{"compound": "rhombohedral CaF12SrTi2", "space_group": "R-3m", "method": "r2SCAN+D3(BJ)-ATM", "remark": "doubtful: the cell and its end members may not have kept one structure", "mixing enthalpy with respect to R-3m SrTiF6 and R-3m CaTiF6 [meV atom⁻¹]": -2.347}